Calculated properties

MgSnO2 in P4mm, #99, at 4 GPa / PBE+D3(BJ) / relative volume variation -12.02 %
NbWMo2S8 in Pmm2, #25, -1% uniaxial strain along [100] / PBE+D3(BJ) / volume per atom 17.4 Å³/atom